Computed values

When H4NBr (solid, Pm-3m) is measured, the formation enthalpy is -270.8 kJ/mol, or -0.4678 eV/atom (298 K). Calculations on γ-H4NBr [P4/nmm] with mBEEF (remark: doubtful: it includes the strain energy of another functional's geometry) yield an E_form of -0.55 eV atom⁻¹.
Calculations on the LaMg4Ca3 (110) surface [P4/mmm] (13.8 Å thick layer) with MS0 (remark: doubtful) yield an electronic DOS in a window of about ±0.2 eV centered on the Fermi energy of 0.933 states/eV per atom.
Calculations on a (10-10) film of Mg2Ir3Sb (about 8 Å thick (on the ordered crystal's own axes), with In for the outermost Mg) with r²SCAN yield a work function Φ of 4.52 eV.
With optB88-vdW, we obtain for a substitutional bismuth impurity at the aluminum site in B2 PdAl (on 1 of 16 sublattice sites) an electronic DOS in a window of about ±0.4 eV centered on the Fermi energy of 0.325 states/eV per atom.
With rev-vdW-DF2+SOC, we obtain for 1T-titanium diselenide an electronic DOS in a window of about ±0.4 eV centered on the Fermi energy of 0.367 states/eV per atom.
With r²SCAN, we obtain for the neutral point defect Al_As (next to 1 Al and 3 B) in Al2GaBAs4 [R3m] (32-atom supercell, elemental reference states) a ΔEf of 1.74 eV.
With r²SCAN, we obtain for the ZnCd2Se3 (11-20) surface [P3m1] (10.5 Å thick layer) an E_vac − E_CBM of 4.14 eV.
With LDA, we obtain for Fe11Si5 [Pm-3m] an electronic DOS in a window of about ±0.4 eV centered on the Fermi energy of 0.851 states/eV per atom, a spin polarization P close to the Fermi level of 28.62 % and a largest on-site spin moment of 2.376 μ_B.